compound  space group  system  functional  result  measured
AgNi8In3  R3m  +1% biaxial strain in the (10-10) plane  DFT (r2SCAN)  unit cell dimension c 23.93 Å; density 9.492 g cm⁻³; avg. NN distance rNN 2.526 Å; shortest Ni–X distance (X in the first shell) 2.390 Å; longest Ni–X distance (X = first-shell neighbor) 2.459 Å; perpendicular strain ε⊥ along the (10-10) normal -1.154 %  -
BaPd2Sb2  I4/mmm  +1.2% uniaxial strain along [100]  DFT (r2SCAN)  unit cell dimension c 11.07 Å; density 7.851 g cm⁻³; avg. NN distance rNN 2.877 Å; shortest Pd–X distance (X in the first shell) 2.688 Å; longest Pd–X distance (X = first-shell neighbor) 2.703 Å; average transverse strain -0.345 %  unstrained BaPd2Sb2 (ThCr2Si2 type, I4/mmm): a = 4.725, c = 10.772 Å
trigonal AgCuAu3Sn3  P3m1  (10-10) biaxial strain, ε = +1.5%  DFT (r2SCAN)  unit cell dimension c 11.12 Å; density 10.88 g cm⁻³; avg. NN distance rNN 2.734 Å; shortest Ag–X distance (X in the first shell) 2.805 Å; longest Ag–X distance (X = first-shell neighbor) 2.823 Å; perpendicular strain ε⊥ along the (10-10) normal -2.341 %  -
rhombohedral HgGa4As4S  R3m  (10-10) biaxial strain, ε = +1.2%  hybrid DFT (HSE06)  unit cell dimension c 50.44 Å; density 5.666 g cm⁻³; avg. NN distance rNN 2.444 Å; shortest Hg–X distance (X in the first shell) 2.573 Å; longest Hg–X distance (X = first-shell neighbor) 2.626 Å; perpendicular strain ε⊥ along the (10-10) normal -0.745 %  -